Calculated properties

Formula; Symmetry; Method; Bulk modulus B_0 [GPa]
LiRhAl₂; Fm3̄m; PET-OMAD-S (machine-learned potential); 116
zinc-blende germanium carbide; -; PBEsol; 186